Formula, Space group, Theory, Result
Ba2 Ni3 O7 Y1, Pmmm, r2SCAN meta-GGA, mass per unit volume 6.42 g/cm^3; energy above the convex hull of competing phases 63 meV atom⁻¹; cohesive energy E_c 5.42 eV per atom; electronic density of states at the Fermi level N(E_F) 0.13 per eV per atom
CuMgInTe3, Cm, r²SCAN+rVV10, bulk modulus B 46 GPa
CdZr2O5, Cmcm, HSE06 hybrid DFT, E_form -2.93 eV per atom
Y2O2Se, P-3m1, HSE06 hybrid DFT, theoretical minimum direct band gap 3.42 eV